First-principles data

Mo in Im-3m, adsorbed atomic P on the (110) surface, unreconstructed, with the step along [1-11], on the vicinal (5 4 -1) surface with terraces 11.5 Å wide, one P per 8.1 Å of step, with P at the step, bonded to 2 Mo of the step's foot, 1 Mo of the terrace and 1 Mo of the step's edge by RPBE on rescaled PBEsol geometries (remark: not checked against measurements) => E − E(most stable terrace site) -0.25 eV
iridium (Ir) in Fm-3m, no. 225, adsorbed Cl* on the (111) facet, unreconstructed, with the B step (close-packed, with a triangular microfacet), on the vicinal (332) surface with terraces 12.5 Å wide, one Cl per 8.1 Å of step, with Cl at the step, bonded to 2 Ir of the step's edge by r2SCAN+rVV10 on rescaled PBEsol geometries (remark: not checked against measurements) => E − E(most stable terrace site) -0.57 eV
tungsten (W) in Im-3m, no. 229, adsorbed F* on the (110) facet, unreconstructed, with the step along [1-11], on the vicinal (5 4 -1) surface with terraces 11.6 Å wide, one F per 8.2 Å of step, with F at the step, bonded to 2 W of the step's edge by r2SCAN+rVV10 on rescaled PBEsol geometries (remark: not checked against measurements) => E − E(most stable terrace site) -0.99 eV